orthorhombic CrV2TiN4 [Cmmm, orthorhombic] by r²SCAN (remark: doubtful: the run may have ended in a false, metastable or unconverged electronic or spin state) => net spin moment 0.64 μ_B/atom